{"formula": "VHfSb", "sg": "#139", "case": "-0.5% biaxial strain in the (110) plane", "xc": "vdW-DF-cx", "calculated bandgap [eV]": 0.00}
{"formula": "ZrPt3TeSe7", "sg": "#156", "case": "-3% uniaxial strain along [11-20]", "xc": "r2SCAN+D3(BJ)", "unit cell dimension a [Å]": 3.768, "unit cell dimension c [Å]": 22.61, "ρ_calc [g/cc]": 8.268, "mean NN distance [Å]": 2.562, "shortest Se nearest-neighbour distance [Å]": 2.504, "longest Se–X distance (X = first-shell neighbor) [Å]": 2.699}
{"formula": "WVTa2N4", "sg": "#156", "case": "-3.6% biaxial strain in the (0001) plane, other dimensions held", "xc": "WC", "electronic DOS in a window of about ±0.2 eV centered on the Fermi energy [states/eV per atom]": 0.226}
{"formula": "VTaCu6Te8", "sg": "#115", "case": "+3% biaxial strain in the (110) plane, other dimensions held", "xc": "HSE06", "calculated Eg (direct) [eV]": 1.669, "mh* (harmonic average over directions) [m0]": 0.454, "energy relative to the unstrained structure [meV/atom]": 7.935, "average in-plane normal stress (+ tensile, − compressive) [GPa]": 1.760}
{"formula": "NbSc2NaO6", "sg": "#146", "xc": "MACE-MPA-0 (machine-learned potential)", "lowest optical-branch frequency at the BZ center (negative for an imaginary mode) [cm^-1]": 140.5}
{"formula": "As3N5", "sg": "#15", "case": "at 5 GPa", "xc": "HSE06", "me* [m0]": 0.36}
{"formula": "Al6Ga2Mn", "sg": "#189", "xc": "PBEsol", "formation energy from the elements [eV per atom]": -0.09}
{"formula": "SiBr4", "sg": "#217", "xc": "PBEsol+D3(BJ)", "remark": "doubtful", "me* [m0]": 2.13}
{"formula": "half-Heusler BiPtTb", "case": "on the lattice of TbPtSb", "xc": "PBEsol", "net magnetization [μ_B/atom]": 1.99}
{"formula": "InAuSb", "sg": "F-43m", "xc": "LDA", "electronic DOS in a window of about ±0.2 eV centered on the Fermi energy [states/eV per atom]": 0.534, "mean Fermi velocity ⟨vF⟩ [10⁵ m/s]": 8.316}
{"formula": "Bi2O2S", "sg": "#58", "case": "at 6 GPa", "xc": "HSE06", "longest S–X distance (X = first-shell neighbor) [Å]": 3.762, "change in cell volume [%]": -7.340}
{"formula": "1T''-NbTe2", "case": "+0.75% uniaxial strain along [010]", "xc": "SCAN", "calculated bandgap [eV]": 0.00, "experimental value": "unstrained NbTe2 (C2/m): band gap 0 eV (a metal, no gap)"}
{"formula": "3R-NbS2", "sg": "#160", "case": "at 2 GPa", "xc": "r2SCAN+D3(BJ)", "calculated bandgap [eV]": 0.00, "experimental value": "NbS2 (2H, P63/mmc) at ambient pressure: band gap 0 eV (a metal, no gap)"}
{"formula": "L12 Ru3Nb", "case": "+2.4% uniaxial strain along [110], other dimensions held", "xc": "WC", "electronic DOS in a window of about ±0.2 eV centered on the Fermi energy [states/eV per atom]": 1.187, "mean Fermi velocity ⟨vF⟩ [10⁵ m/s]": 4.519}
{"formula": "Zr8FeCoZn2", "sg": "I4/mmm", "xc": "HSE06", "remark": "doubtful", "atomic volume [Å^3/atom]": 19.7}
{"formula": "Hf2ReS3Se3", "sg": "Cm", "case": "+1% biaxial strain in the (001) plane", "xc": "HSE06+D3(BJ)", "calculated bandgap [eV]": 0.00}